First-principles data

Crystal & Method & Remark & Result \\
\hline
F-43m GaSb(110) on I4/mmm Ca2ZnN2(001) & r2SCAN+rVV10 with HSE06 band edges & - & valence band offset ΔE$_{v}$ (positive if lower in Ca$_{2}$ZnN$_{2}$) 0.116 eV; conduction band offset ΔE$_{c}$ (positive if lower in Ca$_{2}$ZnN$_{2}$) -0.868 eV \\
Sr$_{2}$SnS$_{4}$(010) on top of Ba$_{3}$SiO$_{5}$(112), coincidence cell 2 & r2SCAN+rVV10 with HSE06 band edges & - & valence band offset ΔE$_{v}$ (positive if lower in Ba$_{3}$SiO$_{5}$) -0.387 eV; conduction band offset ΔE$_{c}$ (positive if lower in Ba$_{3}$SiO$_{5}$) -1.74 eV \\
RbIO$_{3}$(11$\bar{2}$0) on top of GaAs(110) & r2SCAN+rVV10 with HSE06 band edges & - & valence band offset ΔE$_{v}$ (positive if lower in GaAs) -2.25 eV; conduction band offset ΔE$_{c}$ (positive if lower in GaAs) 0.0360 eV \\
ErNiSb(110) on top of TiO$_{2}$(110) [P4$_{2}$/mnm] & r2SCAN+rVV10 with HSE06 band edges & 4f levels left out & valence band offset ΔE$_{v}$ (positive if lower in TiO$_{2}$) 3.07 eV; conduction band offset ΔE$_{c}$ (positive if lower in TiO$_{2}$) 0.0899 eV \\
SrO(100) on top of MgTi$_{2}$O$_{5}$(110) & r2SCAN+rVV10 with HSE06 band edges & - & valence band offset ΔE$_{v}$ (positive if lower in MgTi$_{2}$O$_{5}$) 0.637 eV; conduction band offset ΔE$_{c}$ (positive if lower in MgTi$_{2}$O$_{5}$) 0.961 eV \\
K$_{3}$OI(100) on top of SrTiO$_{3}$(100) & r2SCAN+rVV10 with HSE06 band edges & - & valence band offset ΔE$_{v}$ (positive if lower in SrTiO$_{3}$) 0.335 eV; conduction band offset ΔE$_{c}$ (positive if lower in SrTiO$_{3}$) -0.645 eV \\
ThCl$_{4}$(101) on top of AgInS$_{2}$(110) & r2SCAN+rVV10 with HSE06 band edges & - & valence band offset ΔE$_{v}$ (positive if lower in AgInS$_{2}$) -1.92 eV; conduction band offset ΔE$_{c}$ (positive if lower in AgInS$_{2}$) 1.70 eV \\
YNbO$_{4}$(22$\bar{1}$) on top of Si(111) & r2SCAN+rVV10 with HSE06 band edges & - & valence band offset ΔE$_{v}$ (positive if lower in Si) -4.41 eV; conduction band offset ΔE$_{c}$ (positive if lower in Si) -0.346 eV \\